Simulation summary

[r2SCAN] Lu2AlInO6 (P21/c): mean distance from the Lu site to its 6 nearest neighbours = 2.297 Å
[r2SCAN] monoclinic Li₂LuBiTe₄ (P2/m): mean distance from the Lu site to its 6 nearest neighbours = 3.050 Å
[HSE06] monoclinic LuBiO₄ (C2/c): mean distance from the Lu site to its 6 nearest neighbours = 2.288 Å